First-principles data

| formula | space group | method | result |
|---|---|---|---|
| Sr4Al6MoO16 | No. 119 | r2SCAN | in-plane electron effective mass m*ab 8.4 m_0; electron effective mass along c 6.5 m_0 |
| Ag2HgSnS4 | No. 121 | r2SCAN+rVV10 | in-plane electron effective mass m*ab 0.078 m_0; electron effective mass along c 0.11 m_0 |
| PbInS2Cl | No. 11 | r2SCAN+rVV10 | electron effective mass along c 0.25 m_0; electron effective mass m* parallel to the reciprocal axis a* 0.68 m_0; b-axis electron effective mass 0.84 m_0 |
| TlAc(SeO4)2 | No. 12 | r2SCAN | b-axis electron effective mass 0.58 m_0; conduction-band effective mass along a 0.69 m_0; conduction-band effective mass normal to the (001) plane 0.79 m_0 |
| Cd2MnPaO6 | P-1 | r2SCAN+U | conduction-band effective mass at 8° from [10−1] 3.1 m_0; conduction-band effective mass at 5° from [101] 3.9 m_0 |
| RbFe(SeO3)(SeO4) | R-3m | r2SCAN+U | in-plane electron effective mass m*ab 3.6 m_0 |
| In2SiS3 | No. 2 | r2SCAN+rVV10 | me* at 26° from the ab-plane normal 0.21 m_0; effective mass of electrons at an angle of 16° to the crystallographic b axis 0.69 m_0; me* at 26° from a 3.5 m_0 |
| Ag2PbGeF8 | No. 10 | r2SCAN | electron mass in a direction 3° away from the perpendicular to the b–c plane 0.63 m_0; effective mass of electrons at an angle of 3° to the crystallographic c axis 0.88 m_0; b-axis electron effective mass 1.4 m_0 |
| Cs2TeO3 | P321 | r2SCAN+rVV10 | in-plane electron effective mass m*ab 1.2 m_0; electron effective mass along c 6.0 m_0 |
| Ca6N3H2Br | No. 164 | r2SCAN | in-plane electron effective mass m*ab 0.86 m_0; electron effective mass along c 2.3 m_0 |
| Cr4O3F9 | No. 1 | r2SCAN+U | conduction-band effective mass at 29° from [01−1] 3.7 m_0; me* at 4° from a 17 m_0 |
| Mg3As2 | No. 137 | r2SCAN | in-plane electron effective mass m*ab 0.33 m_0; electron effective mass along c 0.32 m_0 |
| brenkite (Ca2(CO3)F2) | - | r2SCAN | electron effective mass along c 2.1 m_0; b-axis electron effective mass 7.4 m_0; conduction-band effective mass along a 8.3 m_0 |
| CsK3In2Cl6 | No. 12 | r2SCAN+rVV10 | b-axis electron effective mass 0.63 m_0; me* at 29° from the ab-plane normal 1.2 m_0; conduction-band effective mass at 7° from [10−1] 1.7 m_0 |
| C3H5NS2 | No. 2 | r2SCAN+rVV10 | electron mass in a direction 9° away from the perpendicular to the b–c plane 1.8 m_0; conduction-band effective mass at 7° from [011] 3.8 m_0; conduction-band effective mass at 15° from [01−1] 7.9 m_0 |
| BaCrF4 | No. 12 | r2SCAN+U | conduction-band effective mass at 2° from [10−1] 0.58 m_0; b-axis electron effective mass 0.74 m_0; conduction-band effective mass at 9° from [101] 0.82 m_0 |